DFT results

Within detailed balance with unit sticking on rev-vdW-DF2, AlH(CH3)Cl adsorbed on Al-terminated γ-TiAl(110) (remark: this method missed its lab check on binding energies) is found to have a base-10 logarithm of the desorption rate constant in s⁻¹ at 200 °C of -0.7, a base-10 logarithm of the desorption rate constant in s⁻¹ at 300 °C of 2.5 and a base-10 logarithm of the desorption rate constant in s⁻¹ at 400 °C of 4.7.
atomic Br adsorbed on Si-terminated C54-TiSi2(111) was studied in detailed balance with unit sticking on r²SCAN+rVV10//rev-vdW-DF2 (remark: the same calculation in rev-vdW-DF2 missed its lab check on binding energies), where its base-10 logarithm of the desorption rate constant in s⁻¹ at 200 °C equals -16.6, its base-10 logarithm of the desorption rate constant in s⁻¹ at 300 °C equals -11.3 and its base-10 logarithm of the desorption rate constant in s⁻¹ at 400 °C equals -7.6.